formula; system; functional; Bader charge on La [e]; displacement of the La atom away from the surface [Å]; shortest surface bond of the La atom [Å]; no. of La-surface bonds left
(0001)-oriented LaF3 surface; top La atom (originally bonded to 9 F) carrying 1 I (the surface has 1 F fewer), 1.33 nm² cell; r2SCAN+rVV10; 2.34; 0.01; 2.41; 8